Calculated properties

[HSE06+rVV10 on r2SCAN+rVV10 geometries] one Ag atom on suspended single-layer 1T-HfS₂ with a closest-spaced pair of V_S, one per face (remark: the same calculation in r2SCAN+rVV10 missed its lab check): adsorption energy at the most stable site, relative to the isolated atom (positive = bound) = 2.94 eV, penetration transition-state energy vs. free atom = -1.31 eV, ΔE_min (ref. adatom on pristine sheet) = -1.61 eV, energy of the penetration transition state referenced to the adatom on the pristine sheet = 0.03 eV
[r2SCAN+rVV10] tetragonal (P42/nmc) HfO2 with Sm on 18.8% of the cation sites and compensating vacancies on 4.69% of the O sites, stress-free, one quasi-random Hf26Sm6O61 cell (remark: the tetragonal cell is distorted, and is tetragonal only on average; nearer to cubic than to tetragonal): crystallographic density = 9.937 g/cm^3
[r2SCAN+rVV10] otherwise clean Si(001)-2×1 under −3.0% in-plane strain, reaction GeH3* → GeH2* + H* (decomposition of an adsorbed fragment; the group's H moves to a surface Si atom that is two bonds from its site, and its Ge atom bonds to a surface Si atom that is bonded to its site) at the two atoms of one dimer (Si-GeH3 and Si-H), cell cross-section 2.22 nm² parallel to the surface (remark: a bare dimer is flat rather than buckled in some state): change in activation barrier due to zero-point energy = -0.11 eV
[LAK on r2SCAN geometries] a-In–Ga–Zn–O with cation ratio In:Ga:Zn = 1:2:1, O atom (bonded to 3 Ga; 3.04 Å from the defect) at interstitial H (charge +1; as a hydroxyl; nearest metals Zn at 2.5 Å, Zn at 2.5 Å, Zn at 2.5 Å, Ga at 3.2 Å and Ga at 3.2 Å) (remark: such values missed their lab check; a learned potential made the glass): ¹⁷O quadrupole coupling constant (C_Q) = 5.19 MHz